Calculated properties

(001)-oriented MnPd₄ surface (I4/m, No. 87), d_slab = 3.9 Å / PBEsol (remark: not the ground state) / workfunction: 5.01 eV